Simulation summary

r²SCAN run on trigonal ordered MoGa1.5Al3.5 in No. 150 finished: volume = 15.2 A^3/atom
r²SCAN run on BaPb14Ti16SnO48 in P4mm finished: volume = 13.3 A^3/atom
r²SCAN run on tetragonal Li5CoN4 in No. 83 finished: volume = 7.7 A^3/atom
r²SCAN run on ScAlTeO6 in P321 finished: volume = 10.7 A^3/atom
r2SCAN+rVV10 run on triclinic SmHgMo2O8 in No. 2 finished: volume = 15.7 A^3/atom
r2SCAN+rVV10 run on TiSnGe2Se6 in R3 finished: volume = 25.2 A^3/atom
r²SCAN run on hexagonal Hf3Ta2Si3B in No. 193 finished: volume = 15.7 A^3/atom
r²SCAN run on cubic MgNiBe4 in No. 216 finished: volume = 9.6 A^3/atom